DFT results

- In₂CuAg (space group Pm): DFT-LDA (remark: doubtful) Fermi velocity averaged over the Fermi surface 10.30 10⁵ m/s
- AgAuIn₂ (space group P4/mmm), under 10 GPa: DFT (PBEsol) (remark: doubtful) Fermi velocity averaged over the Fermi surface 10.37 10⁵ m/s
- Ti₂CS (space group R3m), at the lattice parameters of Hf₂CS: DFT-LDA Fermi velocity averaged over the Fermi surface 2.812 10⁵ m/s
- Ti₃Sn (space group Pm3̄m), -0.5% uniaxial strain parallel to [111]: WC (remark: doubtful) Fermi velocity averaged over the Fermi surface 1.850 10⁵ m/s